DFT results

Within DFT (r2SCAN), CoTi₅N₆ (space group C2/m) is found to have a field gradient Vzz (Co) of 2.87 ×10²¹ V/m², a field gradient's asymmetry (Co) of 0.21, a quadrupole coupling size (Co) of 29.2 MHz and a highest NQR line (Co) of 6.22 MHz.
Tl₂MnU₂Se₆ (space group C2/m) was studied in r2SCAN+rVV10, where its field gradient Vzz (Tl) equals -7.26 ×10²¹ V/m², its field gradient's asymmetry (Tl) equals 0.12, its field gradient Vzz (Mn) equals -1.41 ×10²¹ V/m², its field gradient's asymmetry (Mn) equals 0.59, its quadrupole coupling size (Mn) equals 11.3 MHz and its highest NQR line (Mn) equals 3.19 MHz.
Within DFT (r2SCAN), chalcopyrite MgSiAs₂ is found to have a field gradient Vzz (Mg) of 1.16 ×10²¹ V/m², a field gradient's asymmetry (Mg) of 0.00, a quadrupole coupling size (Mg) of 5.59 MHz, a highest NQR line (Mg) of 1.68 MHz, a field gradient Vzz (Si) of 0.26 ×10²¹ V/m² and a field gradient's asymmetry (Si) of 0.00.
Tl2Sr2US6 (space group C2/m) was studied in r2SCAN+rVV10, where its field gradient Vzz (U) equals 4.59 ×10²¹ V/m² and its field gradient's asymmetry (U) equals 0.59.
FrMgFeF₆ (space group Imma) was studied in r2SCAN+U, where its field gradient Vzz (Fr) equals 1.78 ×10²¹ V/m², its field gradient's asymmetry (Fr) equals 0.04, its field gradient Vzz (Mg) equals -1.39 ×10²¹ V/m², its field gradient's asymmetry (Mg) equals 0.02, its quadrupole coupling size (Mg) equals 6.70 MHz and its highest NQR line (Mg) equals 2.01 MHz.
Within r2SCAN+U, MnAlTeO₆ (space group C2/c) is found to have a field gradient Vzz (Mn) of -4.93 ×10²¹ V/m², a field gradient's asymmetry (Mn) of 0.58, a quadrupole coupling size (Mn) of 39.3 MHz, a highest NQR line (Mn) of 11.1 MHz, a field gradient Vzz (Al) of -2.02 ×10²¹ V/m² and a field gradient's asymmetry (Al) of 0.37.
Within r2SCAN+U, K₃NiBrF₆ (space group P4/mbm) is found to have a field gradient Vzz (Ni) of -1.11 ×10²¹ V/m², a field gradient's asymmetry (Ni) of 0.69, a quadrupole coupling size (Ni) of 4.35 MHz, a highest NQR line (Ni) of 2.34 MHz, a field gradient Vzz (Br) of -1.21 ×10²¹ V/m² and a field gradient's asymmetry (Br) of 0.00.
Within r2SCAN+U, Sr2AlV11O22 (space group Amm2) is found to have a field gradient Vzz (Al) of 4.82 ×10²¹ V/m², a field gradient's asymmetry (Al) of 0.13, a quadrupole coupling size (Al) of 17.1 MHz and a highest NQR line (Al) of 5.10 MHz.
Within DFT (r2SCAN), ZrNb2Mo (space group P4/mmm) is found to have a field gradient Vzz (Zr) of -2.13 ×10²¹ V/m², a field gradient's asymmetry (Zr) of 0.00, a quadrupole coupling size (Zr) of 9.06 MHz, a highest NQR line (Zr) of 2.72 MHz, a field gradient Vzz (Nb) of 2.23 ×10²¹ V/m² and a field gradient's asymmetry (Nb) of 0.00.
Within DFT (r2SCAN), Sc₂Rh (space group I4/mcm) is found to have a field gradient Vzz (Sc) of -4.22 ×10²¹ V/m², a field gradient's asymmetry (Sc) of 0.93, a quadrupole coupling size (Sc) of 22.5 MHz, a highest NQR line (Sc) of 4.36 MHz, a field gradient Vzz (Rh) of -13.5 ×10²¹ V/m² and a field gradient's asymmetry (Rh) of 0.00.
Within r2SCAN+U, BaLa8CoSi6O26 (space group P1) is found to have a field gradient Vzz (Ba) of -9.81 ×10²¹ V/m², a field gradient's asymmetry (Ba) of 0.02, a quadrupole coupling size (Ba) of 56.0 MHz, a highest NQR line (Ba) of 28.0 MHz, a field gradient Vzz (Co) of -6.35 ×10²¹ V/m² and a field gradient's asymmetry (Co) of 0.57.
Within DFT (r2SCAN), CsZr2(AsO4)3 (space group R-3c) is found to have a field gradient Vzz (Cs) of -11.3 ×10²¹ V/m², a field gradient's asymmetry (Cs) of 0.00, a quadrupole coupling size (Cs) of 0.937 MHz, a highest NQR line (Cs) of 0.201 MHz, a field gradient Vzz (Zr) of -2.67 ×10²¹ V/m² and a field gradient's asymmetry (Zr) of 0.00.
Cs₂PdClF₃ (space group Amm2) was studied in DFT (r2SCAN), where its field gradient Vzz (Cs) equals 7.14 ×10²¹ V/m², its field gradient's asymmetry (Cs) equals 0.34, its quadrupole coupling size (Cs) equals 0.592 MHz, its highest NQR line (Cs) equals 0.125 MHz, its field gradient Vzz (Cl) equals 18.9 ×10²¹ V/m² and its field gradient's asymmetry (Cl) equals 0.04.
V₆Ni₁₆Si₇ G-phase was studied in DFT (r2SCAN), where its field gradient Vzz (V) equals 4.06 ×10²¹ V/m², its field gradient's asymmetry (V) equals 0.27, its quadrupole coupling size (V) equals 5.10 MHz and its highest NQR line (V) equals 1.08 MHz.
Within r2SCAN+U, Mn₂V₃W(PO₄)₆ (space group P1) is found to have a field gradient Vzz (W) of -34.7 ×10²¹ V/m² and a field gradient's asymmetry (W) of 0.04.
Within DFT (r2SCAN), HfRh₃Al₂ (space group P4/mmm) is found to have a field gradient Vzz (Hf) of -14.5 ×10²¹ V/m², a field gradient's asymmetry (Hf) of 0.00, a quadrupole coupling size (Hf) of 1180 MHz, a highest NQR line (Hf) of 253 MHz, a field gradient Vzz (Al) of -0.29 ×10²¹ V/m² and a field gradient's asymmetry (Al) of 0.00.
K₃Pd₂H₄ (space group Cmcm) was studied in DFT (r2SCAN), where its field gradient Vzz (H) equals -0.47 ×10²¹ V/m², its field gradient's asymmetry (H) equals 0.14, its quadrupole coupling size (H) equals 0.032 MHz and its highest NQR line (H) equals 0.025 MHz.
CrVO4-type AlPO₄ was studied in DFT (r2SCAN), where its field gradient Vzz (Al) equals -3.67 ×10²¹ V/m², its field gradient's asymmetry (Al) equals 0.16, its quadrupole coupling size (Al) equals 13.0 MHz, its highest NQR line (Al) equals 3.89 MHz, its field gradient Vzz (P) equals 1.47 ×10²¹ V/m² and its field gradient's asymmetry (P) equals 0.94.
Within r2SCAN+U+rVV10, Rb₃Mn₂I₂Cl₅ (space group I4/mmm) is found to have a field gradient Vzz (Mn) of -0.72 ×10²¹ V/m², a field gradient's asymmetry (Mn) of 0.00, a quadrupole coupling size (Mn) of 5.75 MHz, a highest NQR line (Mn) of 1.73 MHz, a field gradient Vzz (I) of 18.7 ×10²¹ V/m² and a field gradient's asymmetry (I) of 0.00.
Within DFT (r2SCAN), FeCo₄Ni₄ (space group I4/mmm) is found to have a field gradient Vzz (Ni) of 0.76 ×10²¹ V/m², a field gradient's asymmetry (Ni) of 0.50, a quadrupole coupling size (Ni) of 2.98 MHz and a highest NQR line (Ni) of 1.55 MHz.
Sr₂Ca (space group I4/mmm) was studied in DFT (r2SCAN), where its field gradient Vzz (Sr) equals -0.43 ×10²¹ V/m², its field gradient's asymmetry (Sr) equals 0.00, its quadrupole coupling size (Sr) equals 3.21 MHz, its highest NQR line (Sr) equals 0.535 MHz, its field gradient Vzz (Ca) equals 0.24 ×10²¹ V/m² and its field gradient's asymmetry (Ca) equals 0.00.
Mg₈IrIn₂ (space group Immm) was studied in DFT (r2SCAN), where its field gradient Vzz (In) equals -5.42 ×10²¹ V/m², its field gradient's asymmetry (In) equals 0.12, its quadrupole coupling size (In) equals 101 MHz and its highest NQR line (In) equals 16.8 MHz.
Within r2SCAN+rVV10, Ag₃Sb₂F₁₈ (space group P2₁/c) is found to have a field gradient Vzz (Sb) of 10.0 ×10²¹ V/m², a field gradient's asymmetry (Sb) of 0.33, a quadrupole coupling size (Sb) of 132 MHz and a highest NQR line (Sb) of 38.7 MHz.
Rb3HTe (space group Pm-3m) was studied in r2SCAN+rVV10, where its field gradient Vzz (Rb) equals -3.33 ×10²¹ V/m², its field gradient's asymmetry (Rb) equals 0.00, its quadrupole coupling size (Rb) equals 10.8 MHz, its highest NQR line (Rb) equals 5.38 MHz, its field gradient Vzz (H) equals 0.00 ×10²¹ V/m² and its field gradient Vzz (Te) equals 0.00 ×10²¹ V/m².